Calculated properties

At the BEEF-vdW level, In$_{3}$La$_{2}$Te$_{6}$Y(010) [#12] (slab thickness = 13.3 Å) shows an electron affinity of 3.28 eV.
According to r2SCAN+rVV10, CoInSc$_{3}$(10$\bar{1}$0) [#194] (slab thickness = 17.7 Å) (remark: doubtful: it includes the strain energy of another functional's geometry) has a surface energy of 1.15 J/m2.
According to vdW-DF-C09, Cl substituting for Te in Mo2Se3Te [P-6m2] (1 in 6) (remark: doubtful) has a net spin moment of the cell of 0.194 μB and a largest spin moment on one atom of 0.040 μB.
According to DFT (r2SCAN), iodine on the selenium site (I$_{Se}$) in GaSeZr [#129] (site fraction 1/8) has a lattice constant a of 3.704 Å, a lattice constant c of 8.661 Å, a mean distance from the doped site to its 5 nearest neighbours of 2.935 Å and a change in volume per atom of 2.134 %.
At the HSEsol level, Br$_{2}$Cl$_{4}$Cs$_{2}$Sn(100) [#139] (slab thickness = 3.8 Å) shows an ionization potential of 7.54 eV.
According to DFT (r2SCAN), In$_{3}$PtY$_{4}$(110) [#123] (slab thickness = 5.0 Å) has a density of states within about 0.2 eV of the Fermi level of 0.836 states/eV per atom.
According to DFT (r2SCAN), tin on the boron site (Sn$_{B}$) (site 1 of 2) in B$_{4}$Ga$_{3}$P$_{7}$ [#119] (doped with 25% tin) has a lattice constant a of 3.558 Å, a lattice constant c of 37.62 Å, a mean distance from the doped site to its 4 nearest neighbours of 2.532 Å and a change in volume per atom of 13.05 %.
According to r2SCAN+D3(BJ), sulfur on the oxygen site (S$_{O}$) (site 4 of 4) in MgO$_{4}$Ti$_{2}$ [#160] (site fraction 1/16) (remark: doubtful: it includes the strain energy of another functional's geometry) has a substitution energy of 3.97 eV.
At the HSE12 level, Al$_{3}$CoNi$_{2}$Zr$_{3}$(10$\bar{1}$0) [#189] (slab thickness = 5.9 Å) (remark: doubtful: it includes the strain energy of another functional's geometry) shows a surface energy of 2.23 J/m2.
According to hybrid DFT (HSE06), In5Ga2AsSb6 [P1] has a calculated gap between filled and empty levels of 0.134 eV.
According to DFT (r2SCAN), the (010) surface of R-Nb2O5 [C2/m] (7.6 Å film) has a calculated smallest direct gap of 3.342 eV. As measured, bulk Nb2O5 (orthorhombic, Pbam) has a band gap of 3.5 eV.
According to HSE06+BSE, BeNaP(11$\bar{2}$0) [#187] (slab thickness = 3.7 Å) has a binding energy of the lowest direct exciton of 1.168 eV.